Formula  Symmetry  Case  Method  Remark  Result
Re (rhenium)  P63/mmc  substrate-free layer, 0.22 nm thick, parallel to the (0001) plane, 1-atom-thick layer  DFT-r2SCAN  the relaxation wasn't fully converged; magnetic here, unlike the bulk, perhaps spuriously  highest atom-resolved magnetic moment 0.91 Bohr magnetons; net magnetic moment per 1-atom cell (sum of atomic moments) 0.91 Bohr magnetons
SiF3N(CH3)2* decomposition to SiF2N(CH3)2* + F* on ZrSi2(021)  -  -  non-spin-polarized r2SCAN+rVV10//rev-vdW-DF2  the same calculation in rev-vdW-DF2 missed its lab check; these minima needn't be the lowest  forward energy barrier measured from the nearest reactant-side minimum along the reaction path 0.399 eV; barrier of the reverse reaction from the nearest minimum on the product side of the transition state 0.272 eV
first intermediate in the aqueous cleavage of the Si-N bond of SiF2-NH in the ring SiF2NH(SiH2NH) (a cluster model of silicon nitride) by HF with H3O⁺  -  3 further explicit waters, etchant at 1 mol/L, its parts already together, associative path; at this point: adduct  B3LYP-D4/C-PCM  -  Si–N(leaving group) distance 1.710 angstrom
a-SiOₓ (x = 1.75, Si40O70 model)  -  reaction Si-Si + HBr → Si-Br + H-Si of one molecule with one Si-Si bond, one 2.3 Å Si–Si bond chosen for a low-energy product, attacked Si bonded to 3 O and 1 Si, leaving Si bonded to 3 O and 1 Si at 110°, 110° and 111° to the bond  rev-vdW-DF2 on r2SCAN+rVV10 geometries  not checked against measurements; the glass is a bond-switching model  encounter complex energy relative to the infinitely separated molecule and glass 1.15 eV
amorphous In-Ga-Zn oxide (In:Ga:Zn = 1:3:6)  -  Zn atom (bonded to 4 O; 3.97 Å from the defect) at an O vacancy (charge 0; the missing O was bonded to 1 Ga and 2 Zn; nearest metals Zn at 1.3 Å, Ga at 1.6 Å, Ga at 2.8 Å, Zn at 2.9 Å and Zn at 3.4 Å)  LAK on r2SCAN geometries  such values missed their lab check; a learned potential made the glass  ⁶⁷Zn quadrupolar coupling constant C_Q 48.0 MHz
an O vacancy near the interface of HfO2 on GaAs(110)  -  3.2 Å into the amorphous HfO2 from interface 1, the upper (110) face of GaAs against HfO2, at a site bonded to 4 Hf  DFT-HSE06  one site in one model; a lower structure may be missing; this method missed its lab check  trap energy ET − Ev in GaAs band-edge reference, vertical transition +2 → +1 1.40 eV; relaxation energy after the vertical transition from charge +2 to +1 1.03 eV; mass-weighted displacement ΔQ between charge states +2 and +1 5.8 amu^½ Å
gas-phase ion-pair formation e⁻ + Mn(OH)(Me-amd) → Mn(OH)⁺ + Me-amd⁻ + e⁻  -  Me-amd: N,N'-dimethylacetamidinato  r2SCAN-D4//ωB97X-D3(BJ)  not checked against measurements  thermodynamic threshold (T = 0 K) 9.58 eV
a-C:H (36 at.% H, C96H54)  -  reaction C=C + HBr → C(Br)-CH of one molecule with one C=C bond, minimum from a search over such bonds  rev-vdW-DF2 on r2SCAN+rVV10 geometries  barely checked against measurements; the glass is a bond-switching model; probably about 0.2 eV too low, to judge by coupled cluster on molecules  transition-state energy relative to the gas-phase molecule and pristine glass 0.44 eV
Al2O3 film on the GaN(0001) substrate  -  N atom (bonded to 3 Ga at 1.87 to 1.90 Å; 2.0 Å from the defect's centre; 4.1 Å into the GaN from the interface at the Ga face (0001) of GaN) at a Ga vacancy (charge +3; 3.4 Å into the GaN from the interface at the Ga face (0001) of GaN) in a stack  PBEsol ΔSCF on HSE06 geometries  atoms' shifts narrowly missed their lab check; one small model of the interface; the glass has partly ordered; includes a wider rearrangement of the stack; atoms move off their sites  N 1s chemical shift relative to the same atom in the absence of the defect -0.63 eV; N 1s binding-energy shift excluding final-state screening, vs. the same atom with no defect -0.15 eV; final-state (screening) contribution to the N 1s binding energy shift relative to the same atom in the defect-free structure -0.48 eV
gaseous AlH3(PMe3)  -  name: trihydrido(trimethylphosphine)aluminium  binary-encounter-Bethe (BEB) theory on G0W0 levels//ωB97X-D3(BJ)  not checked against measurements  electron impact energy at maximum σ_ion 64 eV
4H-carborundum  P63mc  interstitial N neighboring P at the Si position, most stable geometry for each charge state  DFT-HSE06  not checked against measurements  relaxation volume in charge state 0 7.9 Å³; biaxial strain coefficient of the formation energy, (001) plane, tensile strain positive, charge state q = 0 -336 meV/%; lowest slope of formation energy vs. tensile strain among defect orientations, uniaxial stress along [100], charge 0 -217 meV/%; highest slope of formation energy vs. tensile strain among defect orientations, uniaxial stress along [100], charge 0 36 meV/%
Al3O3N glass  -  reaction Al-O + NH3 → Al-NH2 + H-O of one molecule with one Al-O bond, at one 1.78 Å bond picked for a low transition state and for a low product, with the attacked Al bonded to 4 O and 1 N, and the leaving O to 3 Al at angles of 131° and 134° to the bond  rev-vdW-DF2 on r2SCAN+rVV10 geometries  not checked against measurements; a learned potential made the glass; other bonds change too; the search is unsure in glasses with a metal  encounter complex energy relative to the infinitely separated molecule and glass 0.67 eV
amorphous indium gallium zinc oxide with an atomic ratio of In:Ga:Zn = 1:4:1  -  O atom (of a hydroxyl; neighbours Ga at 2.03 Å (which has 5 O), In at 2.22 Å (6 O), In at 2.23 Å (5 O); H at 0.963 Å; 0.96 Å from the defect) at interstitial H (charge +1; as a hydroxyl; nearest metals Zn at 2.4 Å, Ga at 2.5 Å, Ga at 2.5 Å, In at 2.7 Å and In at 2.8 Å)  LAK with a full core hole on r2SCAN geometries  such values missed their lab check; a learned potential made the glass  shift in the O K-edge absorption threshold with respect to the same atom without the defect 2.52 eV; O K-edge absorption centroid shift relative to the same atom without the defect 1.05 eV
Zr on Si's site near the interface of Hf0.5Zr0.5O2/SiO2 on Si(001)  -  0.4 Å into the amorphous SiO2 from interface 3, the second interface of SiO2 with Hf0.5Zr0.5O2, at a site bonded to 4 O  DFT-r2SCAN  one site in one model; shallow levels aren't counted  charge state stable for all Fermi levels in the Si band gap 0.00 e
t-phase Hf0.5Zr0.5O2 (P42/nmc) doped with 12.5% Ta (cation-site basis) and 6.25% N (anion-site basis)  -  stress-free, Hf14Zr14Ta4O60N4 SQS supercell, one configuration  DFT-r2SCAN  not checked against measurements; the tetragonal cell is distorted, and is tetragonal only on average  pseudocubic short-axis length 5.073 angstrom; intermediate axis length of the pseudocubic unit cell 5.077 angstrom; longest pseudocubic lattice parameter 5.238 angstrom
gas-phase conversion of Ta(CH3)3Cl2 to Ta(CH3)2BrCl2 via protonolysis by HBr with release of CH4  -  -  transition-state theory with Eckart tunneling on r2SCAN-D4//ωB97X-D3(BJ)  the same calculation in ωB97M-V missed its lab check on rates  log10 k at 100 °C (high-pressure limit, k in cm³ molecule⁻¹ s⁻¹) -16.3; log10 k at 200 °C (high-pressure limit, k in cm³ molecule⁻¹ s⁻¹) -15.7; log10 k at 300 °C (high-pressure limit, k in cm³ molecule⁻¹ s⁻¹) -15.3; log10 k at 400 °C (high-pressure limit, k in cm³ molecule⁻¹ s⁻¹) -14.9